Calculated properties

| crystal | symmetry | case | theory | ΔE_sub [eV] |
|---|---|---|---|---|
| Sn2Ge5Si | P3m1 | Sb substituting for Sn (next to 1 Ge and 3 Si), 1 in 8 | PET-OMat-S (machine-learned potential) | 0.29 |